Cs3La2PuSe6 (C2/m); r2SCAN+rVV10; calculated least direct gap: 0.99 eV; calculated band gap with spin-orbit coupling: 0.86 eV
weberite-type Ag2Te2O7; DFT-HSE06; calculated least direct gap: 0.70 eV; calculated band gap with spin-orbit coupling: 0.65 eV; calculated least direct gap with spin-orbit coupling: 0.65 eV
C14H19BO4 (No. 4); r2SCAN+rVV10; calculated least direct gap: 4.08 eV
Rb2CaCu2Cl6 (No. 12); r2SCAN+rVV10; calculated least direct gap: 2.85 eV
NaAg2GaF6 (No. 14); DFT-HSE06; calculated least direct gap: 4.21 eV; calculated band gap with spin-orbit coupling: 4.01 eV; calculated least direct gap with spin-orbit coupling: 4.06 eV
Ag2MgGeS4 (No. 82); DFT-HSE06; calculated least direct gap: 2.43 eV; calculated band gap with spin-orbit coupling: 2.42 eV
In2CrWO8 (No. 65); DFT-HSE06; calculated least direct gap: 2.41 eV; calculated band gap with spin-orbit coupling: 2.38 eV
Sr4PCl5 (No. 71); DFT-HSE06; calculated least direct gap: 2.69 eV; calculated band gap with spin-orbit coupling: 2.68 eV
C6H10Cl6O2 (No. 14); r2SCAN+rVV10; calculated least direct gap: 3.95 eV
Rb2PbUTe4 (P2/m); DFT-HSE06; calculated least direct gap: 1.56 eV
ordered Cs0.25Na0.75PbCl3 (No. 204); r2SCAN+rVV10; calculated least direct gap: 3.38 eV; calculated band gap with spin-orbit coupling: 2.20 eV
Ba2GaSnN (P21/m); DFT-HSE06; calculated least direct gap: 0.64 eV; calculated band gap with spin-orbit coupling: 0.10 eV; calculated least direct gap with spin-orbit coupling: 0.64 eV
MnTiSe3 (No. 12); DFT-r2SCAN; calculated least direct gap: 0.08 eV
C12H16O2 (No. 14); DFT-HSE06; calculated least direct gap: 5.05 eV; calculated band gap with spin-orbit coupling: 5.03 eV
Rb2NbCl6 (No. 225); DFT-HSE06; calculated least direct gap: 1.68 eV
Al(OH)2Cl·2H2O (No. 15); DFT-HSE06; calculated least direct gap: 7.09 eV; calculated band gap with spin-orbit coupling: 7.06 eV